compound & space group & case & method & remark & result \\
\hline
gas-phase reaction Hf(CH3)2Cp2 + cyclo[OSiH2OSiH2OSiH2] → Hf(OSiH2OSiH2OSiH2CH3)(CH3)Cp2 & - & second reactant: a molecular model of a siloxane ring of three Si; surface modeled: silica & ωB97M-V//ωB97X-D3(BJ) & not checked against measurements & activation enthalpy at 298 K (from separated reactants, singlet path) 68.2 kJ/mol \\
gas-phase dissociation GaBr3(thf) → GaBr3 + THF & - & thf: tetrahydrofuran & r2SCAN-D4//ωB97X-D3(BJ) & not checked against measurements & bond dissociation energy at 0 K 1.13 eV \\
wet chemical oxidation of the In-As bond in InAs (cluster model InCl$_2$(H$_2$O)-AsH$_2$) by aqueous Br$_2$ & - & single-step oxidation in 1 M etchant, 3 extra water molecules treated explicitly & ωB97M-V/SMD//B3LYP-D4 & this method missed its lab check; includes the metal's uptake of water; the metal may hold too few waters & electronic energy of the reactant complex relative to the separated reactants -50.5 kJ/mol; electronic energy of the product complex relative to the separated reactants -261.9 kJ/mol \\
TiN & Fm$\bar{3}$m, no. 225 & neutral titanium vacancy (V$_{\mathrm{Ti}}$), with pure titanium as the reservoir for the removed atom & DFT (r2SCAN) & not checked against measurements & formation energy 3.0 eV \\